{"compound": "Na2SiP2", "space_group": "Ibam", "method": "DFT-HSE06", "calculated E_g^dir [eV]": 2.03}
{"compound": "POBr2F", "space_group": "P21/c", "method": "HSE06+D3", "calculated E_g^dir [eV]": 5.65, "density [g/cm³]": 3.14, "energy above the convex hull of competing phases [meV per atom]": 21}